{"formula": "gas-phase reaction Ta(allyl)Cl4 → TaCl4 + allyl", "xc": "a collision-limit estimate on CCSD(T)//PBE0-D3(BJ)", "remark": "not checked against measurements; the program warned about an electronic state", "maximum possible log10 k∞ at 200 °C, k∞ in s⁻¹": -1.4, "maximum possible log10 k∞ at 300 °C, k∞ in s⁻¹": 2.2, "maximum possible log10 k∞ at 400 °C, k∞ in s⁻¹": 4.6}
{"formula": "gas-phase reaction AlCl2(SMe) → AlCl2 + SMe", "xc": "a collision-limit estimate on r2SCAN-D4//PBE0-D3(BJ)", "remark": "not checked against measurements", "maximum possible log10 k∞ at 200 °C, k∞ in s⁻¹": -20.4, "maximum possible log10 k∞ at 300 °C, k∞ in s⁻¹": -13.6, "maximum possible log10 k∞ at 400 °C, k∞ in s⁻¹": -8.9}
{"formula": "gas-phase reaction Ag(hfac)(CNMe) → Ag(hfac) + CNMe", "case": "CNMe: methyl isocyanide, hfac: hexafluoroacetylacetonato", "xc": "a collision-limit estimate on r2SCAN-D4//PBE0-D3(BJ)", "remark": "not checked against measurements", "maximum possible log10 k∞ at 200 °C, k∞ in s⁻¹": -1.7, "maximum possible log10 k∞ at 300 °C, k∞ in s⁻¹": 1.6, "maximum possible log10 k∞ at 400 °C, k∞ in s⁻¹": 3.9}
{"formula": "gas-phase reaction GeCl(NH2)3 → GeCl(NH2)2 + NH2", "xc": "a collision-limit estimate on ωB97M-V//PBE0-D3(BJ)", "remark": "not checked against measurements", "maximum possible log10 k∞ at 200 °C, k∞ in s⁻¹": -20.9, "maximum possible log10 k∞ at 300 °C, k∞ in s⁻¹": -13.9, "maximum possible log10 k∞ at 400 °C, k∞ in s⁻¹": -9.0}
{"formula": "gas-phase reaction SiEt → Si + Et", "xc": "a collision-limit estimate on r2SCAN-D4//PBE0-D3(BJ)", "remark": "not checked against measurements", "maximum possible log10 k∞ at 200 °C, k∞ in s⁻¹": -11.5, "maximum possible log10 k∞ at 300 °C, k∞ in s⁻¹": -6.6, "maximum possible log10 k∞ at 400 °C, k∞ in s⁻¹": -3.1}
{"formula": "gas-phase reaction WCl3(OH)3 → WCl3(OH)2 + OH", "xc": "a collision-limit estimate on ωB97M-V//PBE0-D3(BJ)", "remark": "not checked against measurements", "maximum possible log10 k∞ at 200 °C, k∞ in s⁻¹": -11.9, "maximum possible log10 k∞ at 300 °C, k∞ in s⁻¹": -6.6, "maximum possible log10 k∞ at 400 °C, k∞ in s⁻¹": -2.9}
{"formula": "the gas-phase reaction [LuI3]2 → 2 LuI3", "xc": "a collision-limit estimate on ωB97M(2)//PBE0-D3(BJ)", "remark": "not checked against measurements", "maximum possible log10 k∞ at 200 °C, k∞ in s⁻¹": -4.4, "maximum possible log10 k∞ at 300 °C, k∞ in s⁻¹": -0.3, "maximum possible log10 k∞ at 400 °C, k∞ in s⁻¹": 2.7}
{"formula": "gas-phase reaction Si(NMe2)3(OEt) → Si(NMe2)3 + OEt", "xc": "a collision-limit estimate on CCSD(T)//PBE0-D3(BJ)", "remark": "not checked against measurements", "maximum possible log10 k∞ at 200 °C, k∞ in s⁻¹": -35.6, "maximum possible log10 k∞ at 300 °C, k∞ in s⁻¹": -25.7, "maximum possible log10 k∞ at 400 °C, k∞ in s⁻¹": -18.7}
{"formula": "gas-phase reaction SbCl3(PMe3) → SbCl3 + PMe3", "xc": "a collision-limit estimate on ωB97M(2)//PBE0-D3(BJ)", "remark": "not checked against measurements", "maximum possible log10 k∞ at 200 °C, k∞ in s⁻¹": 12.8}
{"formula": "gas-phase reaction [Al(nPr)3]2 → 2 Al(nPr)3", "xc": "a collision-limit estimate on r2SCAN-D4//PBE0-D3(BJ)", "remark": "not checked against measurements", "maximum possible log10 k∞ at 200 °C, k∞ in s⁻¹": 9.5, "maximum possible log10 k∞ at 300 °C, k∞ in s⁻¹": 11.2, "maximum possible log10 k∞ at 400 °C, k∞ in s⁻¹": 12.4}
{"formula": "gas-phase reaction MnCp(CO)2(SMe2) → MnCp(CO)2 + Me2S", "xc": "a collision-limit estimate on CCSD(T)//PBE0-D3(BJ)", "remark": "not checked against measurements; a ground state's spin is unsure", "maximum possible log10 k∞ at 200 °C, k∞ in s⁻¹": 1.9, "maximum possible log10 k∞ at 300 °C, k∞ in s⁻¹": 5.1, "maximum possible log10 k∞ at 400 °C, k∞ in s⁻¹": 7.3}
{"formula": "gas-phase reaction Ru(C6H6)(chd) → Ru(chd) + C6H6", "case": "chd: 1,3-cyclohexadiene", "xc": "a collision-limit estimate on PBE0-D3(BJ)", "remark": "not checked against measurements", "maximum possible log10 k∞ at 200 °C, k∞ in s⁻¹": -14.0, "maximum possible log10 k∞ at 300 °C, k∞ in s⁻¹": -8.3, "maximum possible log10 k∞ at 400 °C, k∞ in s⁻¹": -4.3}
{"formula": "gas-phase reaction Mo(OiPr)4 → Mo(OiPr)3 + OiPr", "xc": "a collision-limit estimate on PBE0-D3(BJ)", "remark": "not checked against measurements; a ground state's spin is unsure", "maximum possible log10 k∞ at 200 °C, k∞ in s⁻¹": -14.0, "maximum possible log10 k∞ at 300 °C, k∞ in s⁻¹": -7.9, "maximum possible log10 k∞ at 400 °C, k∞ in s⁻¹": -3.7}
{"formula": "gas-phase reaction Hf(NMe2)3(acac) → Hf(NMe2)2(acac) + NMe2", "case": "acac: acetylacetonato", "xc": "a collision-limit estimate on ωB97M-V//PBE0-D3(BJ)", "remark": "not checked against measurements", "maximum possible log10 k∞ at 200 °C, k∞ in s⁻¹": -14.7, "maximum possible log10 k∞ at 300 °C, k∞ in s⁻¹": -8.6, "maximum possible log10 k∞ at 400 °C, k∞ in s⁻¹": -4.4}
{"formula": "gas-phase reaction WCl2(NH2)4 → WCl(NH2)4 + Cl", "xc": "a collision-limit estimate on r2SCAN-D4//PBE0-D3(BJ)", "remark": "not checked against measurements", "maximum possible log10 k∞ at 200 °C, k∞ in s⁻¹": -11.4, "maximum possible log10 k∞ at 300 °C, k∞ in s⁻¹": -6.3, "maximum possible log10 k∞ at 400 °C, k∞ in s⁻¹": -2.8}
{"formula": "the gas-phase reaction [Sr(NMe2)2]2 → 2 Sr(NMe2)2", "xc": "a collision-limit estimate on ωB97M-V//PBE0-D3(BJ)", "remark": "not checked against measurements", "maximum possible log10 k∞ at 200 °C, k∞ in s⁻¹": -10.1, "maximum possible log10 k∞ at 300 °C, k∞ in s⁻¹": -5.1, "maximum possible log10 k∞ at 400 °C, k∞ in s⁻¹": -1.6}
{"formula": "the gas-phase reaction PMe2(OiPr) → PMe2 + OiPr", "xc": "a collision-limit estimate on CCSD(T)//PBE0-D3(BJ)", "remark": "not checked against measurements", "maximum possible log10 k∞ at 200 °C, k∞ in s⁻¹": -20.5, "maximum possible log10 k∞ at 300 °C, k∞ in s⁻¹": -13.5, "maximum possible log10 k∞ at 400 °C, k∞ in s⁻¹": -8.6}
{"formula": "gas-phase reaction [La(vinyl)3]2 → 2 La(vinyl)3", "xc": "a collision-limit estimate on PBE0-D3(BJ)", "remark": "not checked against measurements", "maximum possible log10 k∞ at 200 °C, k∞ in s⁻¹": -0.3, "maximum possible log10 k∞ at 300 °C, k∞ in s⁻¹": 3.2, "maximum possible log10 k∞ at 400 °C, k∞ in s⁻¹": 5.6}
{"formula": "gas-phase reaction TaEt2 → TaEt + Et", "xc": "a collision-limit estimate on r2SCAN-D4//PBE0-D3(BJ)", "remark": "not checked against measurements", "maximum possible log10 k∞ at 200 °C, k∞ in s⁻¹": -12.8, "maximum possible log10 k∞ at 300 °C, k∞ in s⁻¹": -7.1, "maximum possible log10 k∞ at 400 °C, k∞ in s⁻¹": -3.1}
{"formula": "gas-phase reaction SiH2Cl2 → SiH2Cl + Cl", "xc": "a collision-limit estimate on ωB97M-V//PBE0-D3(BJ)", "remark": "not checked against measurements", "maximum possible log10 k∞ at 200 °C, k∞ in s⁻¹": -34.3, "maximum possible log10 k∞ at 300 °C, k∞ in s⁻¹": -25.4, "maximum possible log10 k∞ at 400 °C, k∞ in s⁻¹": -19.0}
{"formula": "gas-phase reaction [AlMe2(SH)]2 → 2 AlMe2(SH)", "xc": "a collision-limit estimate on ωB97M(2)//PBE0-D3(BJ)", "remark": "not checked against measurements", "maximum possible log10 k∞ at 200 °C, k∞ in s⁻¹": 3.5, "maximum possible log10 k∞ at 300 °C, k∞ in s⁻¹": 6.4, "maximum possible log10 k∞ at 400 °C, k∞ in s⁻¹": 8.4}
{"formula": "gas-phase reaction WOCl4(OH2) → WOCl4 + H2O", "xc": "a collision-limit estimate on r2SCAN-D4//PBE0-D3(BJ)", "remark": "not checked against measurements", "maximum possible log10 k∞ at 200 °C, k∞ in s⁻¹": 10.3, "maximum possible log10 k∞ at 300 °C, k∞ in s⁻¹": 11.3, "maximum possible log10 k∞ at 400 °C, k∞ in s⁻¹": 12.0}
{"formula": "gas-phase reaction In(tfac) → In + tfac", "case": "tfac: trifluoroacetylacetonato", "xc": "a collision-limit estimate on PBE0-D3(BJ)", "remark": "not checked against measurements; spin-orbit coupling is treated only roughly", "maximum possible log10 k∞ at 200 °C, k∞ in s⁻¹": -25.2, "maximum possible log10 k∞ at 300 °C, k∞ in s⁻¹": -17.9, "maximum possible log10 k∞ at 400 °C, k∞ in s⁻¹": -12.7}
{"formula": "gas-phase reaction In(thd) → In + thd", "case": "thd: 2,2,6,6-tetramethyl-3,5-heptanedionato", "xc": "a collision-limit estimate on ωB97M-V//PBE0-D3(BJ)", "remark": "not checked against measurements; spin-orbit coupling is treated only roughly", "maximum possible log10 k∞ at 200 °C, k∞ in s⁻¹": -24.2, "maximum possible log10 k∞ at 300 °C, k∞ in s⁻¹": -16.9, "maximum possible log10 k∞ at 400 °C, k∞ in s⁻¹": -11.7}
{"formula": "gas-phase reaction [CuCl]2 → 2 CuCl", "xc": "a collision-limit estimate on r2SCAN-D4//PBE0-D3(BJ)", "remark": "not checked against measurements", "maximum possible log10 k∞ at 200 °C, k∞ in s⁻¹": -8.3, "maximum possible log10 k∞ at 300 °C, k∞ in s⁻¹": -3.9, "maximum possible log10 k∞ at 400 °C, k∞ in s⁻¹": -0.9}
{"formula": "gas-phase reaction Sb(SiH3)3 → Sb(SiH3)2 + SiH3", "xc": "a collision-limit estimate on r2SCAN-D4//PBE0-D3(BJ)", "remark": "not checked against measurements", "maximum possible log10 k∞ at 200 °C, k∞ in s⁻¹": -7.1, "maximum possible log10 k∞ at 300 °C, k∞ in s⁻¹": -2.6, "maximum possible log10 k∞ at 400 °C, k∞ in s⁻¹": 0.5}
{"formula": "the gas-phase reaction SnCl4(PMe3) → SnCl4 + PMe3", "xc": "a collision-limit estimate on CCSD(T)//PBE0-D3(BJ)", "remark": "not checked against measurements", "maximum possible log10 k∞ at 200 °C, k∞ in s⁻¹": 9.7, "maximum possible log10 k∞ at 300 °C, k∞ in s⁻¹": 11.2, "maximum possible log10 k∞ at 400 °C, k∞ in s⁻¹": 12.2}
{"formula": "gas-phase reaction SiF3(NH2) → SiF2(NH2) + F", "xc": "a collision-limit estimate on PBE0-D3(BJ)", "remark": "not checked against measurements", "maximum possible log10 k∞ at 200 °C, k∞ in s⁻¹": -54.8, "maximum possible log10 k∞ at 300 °C, k∞ in s⁻¹": -42.2, "maximum possible log10 k∞ at 400 °C, k∞ in s⁻¹": -33.4}
{"formula": "gas-phase reaction Mo(PF3)5 → Mo(PF3)4 + PF3", "xc": "a collision-limit estimate on PBE0-D3(BJ)", "remark": "not checked against measurements", "maximum possible log10 k∞ at 200 °C, k∞ in s⁻¹": -0.5, "maximum possible log10 k∞ at 300 °C, k∞ in s⁻¹": 2.7, "maximum possible log10 k∞ at 400 °C, k∞ in s⁻¹": 5.0}
{"formula": "gas-phase reaction Y(dmamp)3 → Y(dmamp)2 + dmamp", "case": "dmamp: 1-dimethylamino-2-methyl-2-propoxo", "xc": "a collision-limit estimate on ωB97M(2)//PBE0-D3(BJ)", "remark": "not checked against measurements; the functionals disagree widely", "maximum possible log10 k∞ at 200 °C, k∞ in s⁻¹": -37.5, "maximum possible log10 k∞ at 300 °C, k∞ in s⁻¹": -27.2, "maximum possible log10 k∞ at 400 °C, k∞ in s⁻¹": -19.9}
{"formula": "gas-phase reaction HfCl2(NH2)2 → HfCl2(NH2) + NH2", "xc": "a collision-limit estimate on CCSD(T)//PBE0-D3(BJ)", "remark": "not checked against measurements", "maximum possible log10 k∞ at 200 °C, k∞ in s⁻¹": -30.9, "maximum possible log10 k∞ at 300 °C, k∞ in s⁻¹": -22.4, "maximum possible log10 k∞ at 400 °C, k∞ in s⁻¹": -16.5}
{"formula": "the gas-phase reaction HfCl(OH)3 → HfCl(OH)2 + OH", "xc": "a collision-limit estimate on ωB97M(2)//PBE0-D3(BJ)", "remark": "not checked against measurements", "maximum possible log10 k∞ at 200 °C, k∞ in s⁻¹": -42.3, "maximum possible log10 k∞ at 300 °C, k∞ in s⁻¹": -31.9, "maximum possible log10 k∞ at 400 °C, k∞ in s⁻¹": -24.7}